Simulation summary

We ran BEEF-vdW against the same structure on tetragonal LiLuTe2 in P-421m (compare: structure) and found that its BEEF-vdW energy relative to the lower-energy structure reported in its trial is 42 meV per atom. We ran r2SCAN+U on monoclinic Li5Ni2Fe2O10 in C2 and found that its volume per atom is 8.7 Å3/atom.